{"formula": "wurtzite GaN", "sg": "P63mc", "case": "Ge on N's site, charge +2, spin 3/2, about C3v symmetry, nucleus: Ge with 4 Ga at 2.39 to 2.41 Å, part of the defect and with the most spin", "xc": "DD-PBE0 on HSE06 geometries", "CQ(⁷³Ge) [MHz]": 0.98, "spin density integrated over the atom's Voronoi cell [electrons]": 1.258}
{"formula": "fcc Rh Σ3(112)[1-10] symmetrical tilt grain boundary with Cu solute", "case": "1 solute atom per 0.71 nm²", "xc": "DFT (PBEsol)", "remark": "the same calculation in r2SCAN missed its lab check", "segregation energy at the preferred site with respect to the substitutional position in bulk Rh (negative = exothermic) [eV]": -0.17}
{"formula": "substrate-free Hf0.5Zr0.5O2 film with a thickness of 5 cation layers, cut parallel to the (111) plane of the polar Pca21 crystal", "case": "polar axis c, Hf and Zr in alternate planes, at -3% biaxial strain, bare, faces named by its polarization as cut", "xc": "PBEsol on r²SCAN+rVV10 geometries", "remark": "not checked against measurements", "total energy of the uncleaved crystal at matching strain relative to that of undeformed monoclinic bulk (space group P21/c) [meV per cation]": 126.6}
{"formula": "hydroxylated (101) surface of α-cristobalite SiO2, 4.9 OH nm⁻², all single silanols", "case": "reaction O-Hf(C5H5)(NMe2)2* + H2O2 → O-Hf(C5H5)(NMe2)(OOH)* + HNMe2 (co-reactant's ligand exchange; following O-H* + HfCp(NMe2)3 → O-Hf(C5H5)(NMe2)2* + HNMe2; the grafted Hf is bonded to one O of the surface), in-plane supercell area 1.63 nm²", "xc": "rev-vdW-DF2//r²SCAN+rVV10", "remark": "not checked against measurements", "adsorption energy before reaction, E(adsorbed) − E(separated) [eV]": -0.72, "energy change on going from the separated reactants to the separated products [eV]": -0.56, "energy change from the separated reactants to the separated products, at the energetically preferred site found [eV]": -0.90, "energy of the adsorbed products relative to the separated reactants, before desorption [eV]": -1.10, "product desorption energy [eV]": 0.54}
{"formula": "pristine (0001) facet of α-phase Al2O3", "case": "F atom (bonded to Al of the surface; 2.2 Å above the adsorbate-free surface's top heavy atom) of reacted WF6 (split into F4W (on Al and O) and 2 × F (on Al)), at a coverage of 0.73/nm²", "xc": "PBEsol ΔSCF on r²SCAN+rVV10 geometries", "remark": "its lab check passed, but had no case like this; other products may be lower", "F 1s binding energy (referenced to the vacuum level of the adsorbate-free surface, calibrated to one measured line) [eV]": 689.01}
{"formula": "Ta(NMe2)5 adsorbed on fluorinated monoclinic HfO2(001), with 7.6 bridging F per nm²", "case": "molecularly adsorbed at 0.95 per nm²", "xc": "ωB97M-V//r²SCAN+rVV10", "remark": "not checked against measurements; one of several forms of this termination; the surface is metastable, as it has a lower form", "E_slab+ads − E_slab − E_ads,free [eV]": -1.55}
{"formula": "amorphous oxide with a metal composition of In:Ga:Zn = 3:2:1", "case": "Ga atom (neighbours O at 1.80, 1.83 and 1.90 Å; nearest metal In at 2.95 Å; 2.37 Å from the defect) with the most spin in its sphere at an O vacancy (charge +1; the missing O was bonded to 1 In, 1 Ga and 1 Zn; nearest metals Zn at 2.1 Å, In at 2.4 Å, Ga at 2.4 Å, Ga at 2.6 Å and Zn at 3.2 Å)", "xc": "r2SCAN meta-GGA", "remark": "a learned potential made the glass; this form is never the stable one in HSE06", "spin-up minus spin-down s-electron count in the atomic PAW sphere [electrons]": 0.063, "α minus β p-electron population in the atom's PAW sphere [electrons]": 0.089, "d contribution to the atomic spin moment inside the PAW sphere [electrons]": 0.014}
{"formula": "carbon-depositing step CCCCC* → CCCC* + C* on mixed aluminum/scandium-terminated Al3Sc(111)", "xc": "harmonic transition-state theory on rev-vdW-DF2", "remark": "this method missed its lab check on barriers", "log10(k1/s⁻¹), forward step, T = 200 °C": -2.3, "log10(k1/s⁻¹), forward step, T = 300 °C": 0.4, "log10(k1/s⁻¹), forward step, T = 400 °C": 2.3}